DFT results

| Crystal | Case | Method | Remark | Closest O···Ta contact, O of the molecule to Ta of the surface [angstrom] | Closest Cl···Ta contact, Cl of the molecule to Ta of the surface [angstrom] | Closest Mo···N contact, Mo of the molecule to N of the surface [angstrom] | Maximum Mo-O bond strain in the molecule on adsorption [%] | Bader charge of the adsorbate [e] |
|---|---|---|---|---|---|---|---|---|
| bare TaN(100), cubic phase, distorted | MoOCl4 adsorbed, 1.54 nm² periodic slab model | r2SCAN+rVV10 | a bond of the adsorbed molecule is much longer than in the gas; a structure isn't fully relaxed; the ideal slab's distortion is peculiar to this cell | 1.85 | 2.40 | 2.23 | 22 | -1.95 |